Calculated properties

Formula  Case  Functional  Remark  Result
α-cristobalite SiO2(101) with 4.9 single silanols per nm²  band of the symmetric C-H stretch of CH3 bonded to two Al (one mode per cell) at the reacting site after the step O-SiMe3* + Al2Me6 → O-Al2Me5* + SiMe4 (earlier: SiMe3(NMe2) binds at O-H and loses NMe2 as HNMe2), 1.6 nm² cell  rev-vdW-DF2  the product may have lower forms  avg. bond length (stretching bonds) 1.105 angstrom
baddeleyite (ZrO$_2$)  Pd$_{Zr}$, charge -3, spin 1/2, about C1 symmetry, nucleus: Zr with 7 O at 1.96 to 2.31 Å, 3.69 Å from the atom with the most spin  PBEsol on HSE06 geometries  hardly checked against measurements for such a metal; the isotropic part is numerically unsure by about 3 MHz; the isotropic part lacks core polarization  ⁹¹Zr Fermi contact term A$_{iso}$ -3.96 MHz
hydroxylated rutile-phase SnO$_2$(110) with 4.7 on-top OH and 4.7 bridging OH per square nanometre  Ti atom (in Cl3Ti; bonded to 3 Cl, and to 2 O of the surface) of the adsorbed product of the step O-H* + TiCl4 → O-TiCl3* + HCl, 0.78 nm⁻² coverage  r²SCAN ΔSCF on r²SCAN+rVV10 geometries  not checked against measurements; the product may have lower forms; less sure for a transition metal in a compound  XPS chemical shift of Ti 2p3/2 vs. Ti bonded to 4 Cl in TiCl$_4$(g) -2.15 eV; Ti 2p3/2 binding-energy shift excluding final-state relaxation, relative to Ti coordinated to 4 Cl in gaseous TiCl$_4$ -1.14 eV; Ti 2p3/2 final-state shift (screening part only) vs. Ti bonded to 4 Cl in TiCl$_4$(g) -1.01 eV
aqueous oxidation of the Si-P bond of SiH2(OH)-PH2 (a cluster model of phosphorus-doped silicon) by peracetic acid with HF  3 additional explicit water molecules, 1 M preassociated etchant, stepwise oxidation  ωB97M-V/SMD//B3LYP-D4  this method missed its lab check; the change with temperature is unreliable; a lower path may exist  ΔG‡ at 80 °C (maximum rise in G from the reactants or any prior minimum) 99.6 kJ mol⁻¹; decadic logarithm of the Eyring–Polanyi rate per bond in s⁻¹ at 80 °C with the pre-formed etchant complex at 1 mol dm⁻³ -1.9
bare Ir(111)  band of the symmetric C-H stretch of CH3 bonded to Al and Ir (one mode per cell) at the reacting site before the step Cl* + AlMe2* → AlMe2Cl (earlier: AlMe2Cl monomer dissociates at its bond to Cl), 1.0 nm² cell  r²SCAN+rVV10  not checked against measurements  IR intensity per cell with the field normal to the surface 5.1 km/mol
rearranged form of amorphous Si3N4 with F and NH, after adsorbing 5.2 HF per nm²  reaction HF(g) → HF(surface, split or whole), 1.16 nm² cell  HSE06//r²SCAN+rVV10  not checked against measurements; a rebuilt layer, which a real surface needn't reach; its edge-sharing tetrahedra may be unusually reactive; one patch of a glass that a learned potential made  ΔE$_r$ averaged over coverage from 0 to this value -1.79 eV; mean reaction energy between 3.4 nm⁻² and this coverage -0.93 eV
F-43m BAs containing 5.7×10²⁰ cm⁻³ of C_As defects (1.56% of As sites)  periodic dopants in the neutral charge state, lattice vectors of the r2SCAN-relaxed undoped host, spin-orbit effects omitted  DFT (r2SCAN)  the same calculation in HSE06 missed its lab check  hole effective mass from the plasma frequency 0.331 m0; unscreened plasma energy ħω_p 1.54 eV
Si(110) with an on-top H monolayer (one per top Si) plus an additional 1.6 HCl per nm²  recoil ejection of SiHCl2 from the surface, SiHCl$_2$ recoiling as a unit along the outward normal, bound to the surface by 1 Si–Si bond, its Si initially 1.09 Å below the uppermost atom, 1.25 nm² supercell at 0 K  DFT (r2SCAN)  this method missed its lab check on differences between elements' cohesive energies  frozen-geometry removal energy E$_{rem}$ of neutral SiHCl$_2$ 2.79 eV